First-principles data

Compound; Symmetry; Functional; ΔH_f [eV/atom]
Ti3Sn2C2; P-3m1; DFT (r2SCAN); -0.70